At the PBEsol level, BaSnSO₂ in #123 (remark: doubtful: the cell and its end members may not have kept one structure) shows a formation energy referenced to the Pm-3m phases of BaSnO₃ and BaSnS₃ of 180.9 meV/atom.